B5 Eu2 Os3 [C2] was studied in r2SCAN meta-GGA, where its absorption of a small sphere in water (400 to 700 nm) equals 12 μm²/μm³ and its absorption of a small sphere in water (700 to 1350 nm) equals 5.7 μm²/μm³. Within r2SCAN shifted to the HSE06 gap, Be1 Cr1 K1 S3 [Cmcm] is found to have a theoretical onset above band gap of 0.10 eV, an onset of direct absorption at 10 per μm of 2.52 eV, a direct absorption at 589 nm of 0.00 per μm and an efficiency of an ideal solar cell 0.5 μm thick by direct absorption of 13.1 %. Na1 O8 Pu3 Rb4 [C2/m] was studied in r2SCAN+U, where its volume equals 17.9 Å³ per atom. Nb2NiZn [P4/mmm] was studied in r2SCAN meta-GGA, where its reflectance (450 nm) equals 54 %, its reflectance (550 nm) equals 51 %, its reflectance (633 nm) equals 53 % and its reflectance (650 nm) equals 52 %.